## HfTaW2Ge2 [P4mm]
GGA-PBEsol results
E$_{f}$: -0.23 eV atom⁻¹